Simulation summary

With DFT-r2SCAN, we obtain for HfNiSi2 (P4/nmm) a density of states within about 0.2 eV of the Fermi level of 0.556 states/eV per atom. Calculations on a (010)-oriented RuCoCu₂Al₅ surface (Imm2) (12.3 Å film) with MS-PBEl yield a density of states within about 0.2 eV of the Fermi level of 0.468 states/eV per atom, a spin polarisation near the Fermi level of -4.95 % and a largest spin moment on one atom of 1.493 μB. Calculations on IrAg2CuAl4 (P3m1) with DFT (LDA) yield a density of states within about 0.2 eV of the Fermi level of 0.233 states/eV per atom. Calculations on a (100)-oriented CaMnRhP₂ surface (I-4m2) (7.9 Å film) with DFT (LDA) (remark: doubtful) yield a density of states within about 0.2 eV of the Fermi level of 0.787 states/eV per atom, a spin polarisation near the Fermi level of -16.33 % and a largest spin moment on one atom of 2.126 μB. Calculations on the (110) surface of CrB-type YGe (Cmcm) (15.8 Å film) with optB88-vdW yield a density of states within about 0.2 eV of the Fermi level of 0.662 states/eV per atom. Calculations on a (100)-oriented SrAg₂GaS₄ surface (I-42m) (10.1 Å film) with DFT-HSE06 (remark: doubtful: the cells may differ in a second way, such as a distortion that only some of them made, so their differences needn't come from the stated change) yield a density of states within about 0.2 eV of the Fermi level of 0.331 states/eV per atom. Calculations on a (100)-oriented Nb₃W₃Mo₂ surface (Immm) (9.0 Å film) with optPBE-vdW yield a density of states within about 0.2 eV of the Fermi level of 0.766 states/eV per atom. Calculations on a (100)-oriented CaInAs surface (P4/nmm) (12.5 Å film) with DFT (LDA) yield a density of states within about 0.2 eV of the Fermi level of 0.309 states/eV per atom. Calculations on the (100) surface of Rh5Pt2 (I4/mmm) (6.7 Å film) with DFT-HSE06 yield a density of states within about 0.2 eV of the Fermi level of 1.086 states/eV per atom. Calculations on a (110)-oriented MgZnGa surface (C2/m) (11.1 Å film) with DFT (LDA) (remark: doubtful) yield a density of states within about 0.2 eV of the Fermi level of 0.345 states/eV per atom. With DFT-PBEsol, we obtain for a (110)-oriented Ru₂IrCuAl₂ surface (P4/mmm) (8.4 Å film) a density of states within about 0.2 eV of the Fermi level of 1.004 states/eV per atom. Calculations on SrPdP (P-6m2) with DFT-PBEsol yield a density of states within about 0.2 eV of the Fermi level of 0.464 states/eV per atom, a mean Fermi velocity of 5.828 10⁵ m/s, a shear modulus (Hill average) of 35.33 GPa, a Young's modulus (Hill average) of 92.80 GPa, an elastic constant C11 of 160.2 GPa and an elastic constant C12 of 93.71 GPa. With DFT-PBEsol, we obtain for the (0001) surface of hcp Ca (P63/mmc) (19.2 Å film) a density of states within about 0.2 eV of the Fermi level of 1.380 states/eV per atom. With DFT-HSE06, we obtain for a (100)-oriented BaMgAu₂Ga surface (I-4m2) (6.6 Å film) (remark: doubtful) a density of states within about 0.2 eV of the Fermi level of 0.343 states/eV per atom. With rVV10, we obtain for a (100)-oriented CaRh₂GeP surface (I4mm) (10.1 Å film) a density of states within about 0.2 eV of the Fermi level of 0.550 states/eV per atom. With WC, we obtain for a thin (001)-oriented layer of TiPdP (about 11 Å thick (on the ordered crystal's own axes), with V for the outermost Ti) a density of states within about 0.2 eV of the Fermi level of 0.789 states/eV per atom, a spin polarisation near the Fermi level of 4.52 % and a largest spin moment on one atom of 1.967 μB.